Calculated properties

compound	system	method	remark	reaction enthalpy at 298 K [eV]
reaction Ru(acac)2(CO)2(g) + 3/2 [Al(N(CH3)2)3]2(g) → RuAl(s) + 2 Al(N(CH3)2)2(acac)(g) + 5 CH3NCH2(g) + 2 CO(g) + 5/2 H2(g)	acac: acetylacetonate	ωB97M-V with measured sublimation enthalpies and rev-vdW-DF2's formation energy of the solid	this method missed its lab check	5.64
reaction 1/2 Co2(CO)8(g) + 2/3 Si3H8(g) → CoSi2(s) + 4 CO(g) + 8/3 H2(g)	-	ωB97M(2) with measured sublimation enthalpies and rev-vdW-DF2's formation energy of the solid	the same calculation in ωB97M-V missed its lab check	2.22